DFT results

SCAN gives Cd4Te3S [Pm-3m] a D(E) averaged from about 0.2 eV below to about 0.2 eV above EF of 0.395 states/eV per atom. BLYP predicts that CoW2 [Cmcm] has a D(E) averaged from about 0.2 eV below to about 0.2 eV above EF of 0.664 states/eV per atom. vdW-DF-C09 predicts that Al4IrRh3 [P4/mmm] has a D(E) averaged from about 0.2 eV below to about 0.2 eV above EF of 0.308 states/eV per atom. r2SCAN predicts that GaMn4Ge3 [R3] (+3.6% biaxial strain in the (10-10) plane) has a D(E) averaged from about 0.2 eV below to about 0.2 eV above EF of 0.470 states/eV per atom, a spin polarization P close to the Fermi level of -29.53 % and a largest on-site spin moment of 2.756 μB. LDA predicts that PtTa [Pm-3m] has a D(E) averaged from about 0.2 eV below to about 0.2 eV above EF of 1.322 states/eV per atom and an average vF of 4.676 10⁵ m/s. r2SCAN gives Tl5Hf4Sc [P4/mmm] (on the lattice of ScTi4Tl5) (remark: doubtful: the cells may be in different spin or electronic states, so their differences needn't come from the stated change) a D(E) averaged from about 0.2 eV below to about 0.2 eV above EF of 0.605 states/eV per atom. v2-sregTM gives Pt2CuAl [P2/m] (+1% uniaxial strain along [001]) a D(E) averaged from about 0.2 eV below to about 0.2 eV above EF of 0.480 states/eV per atom and an average vF of 5.144 10⁵ m/s. LDA gives Mg4PdCu3 [P4/mmm] a D(E) averaged from about 0.2 eV below to about 0.2 eV above EF of 0.317 states/eV per atom. r2SCAN gives Pt3Co4Fe3 [P3m1] a D(E) averaged from about 0.2 eV below to about 0.2 eV above EF of 0.676 states/eV per atom, a spin polarization P close to the Fermi level of -56.75 % and a largest on-site spin moment of 2.931 μB. optB88-vdW gives Hf5TiRh4 [P4/mmm] a D(E) averaged from about 0.2 eV below to about 0.2 eV above EF of 0.814 states/eV per atom. r2SCAN predicts that Bi2ZrSb [Cmc2_1] has a D(E) averaged from about 0.2 eV below to about 0.2 eV above EF of 0.433 states/eV per atom, a polycrystalline shear modulus in the Voigt-Reuss-Hill approximation of 37.70 GPa, a Young's modulus (Voigt–Reuss–Hill average) of 95.62 GPa, a ν (Hill average) of 0.268, an aggregate compressional wave velocity VP of 3.511 km/s and a transverse sound velocity vt of the polycrystalline aggregate of 1.976 km/s. PBEsol predicts that Sn2Au2CuAg [Immm] (+2% uniaxial strain along [100]) has a D(E) averaged from about 0.2 eV below to about 0.2 eV above EF of 0.328 states/eV per atom, a strain energy of 1.375 meV atom⁻¹ and a σ (uniaxial, tension positive) of 1.249 GPa. r2SCAN predicts that NbCo4Pt [F-43m] has a D(E) averaged from about 0.2 eV below to about 0.2 eV above EF of 1.053 states/eV per atom, a spin polarization P close to the Fermi level of -66.84 % and a largest on-site spin moment of 1.893 μB. r2SCAN gives Ga3CuAgNi3 [Pmm2] (-1.5% biaxial strain in the (100) plane) a D(E) averaged from about 0.2 eV below to about 0.2 eV above EF of 0.453 states/eV per atom, a strain energy of 3.545 meV atom⁻¹ and a mean in-plane stress (negative in compression) of -3.010 GPa. HSE06 predicts that Ga5AgRu4 [P4/mmm] has a D(E) averaged from about 0.2 eV below to about 0.2 eV above EF of 0.323 states/eV per atom. WC gives W4HfTa [C2/m] a D(E) averaged from about 0.2 eV below to about 0.2 eV above EF of 0.595 states/eV per atom.